r²SCAN+U predicts that Sr2MnGe2O7 melilite(110) surface (terminated by a half layer of Mn, with 2 O beneath, from the bulk band edges) has an EA of 2.3 eV.
r2SCAN predicts that stannite CuZn2GaSe4(001) surface (terminated by a half layer of Zn, with 2 Se beneath, from the bulk band edges) has an EA of 3.9 eV.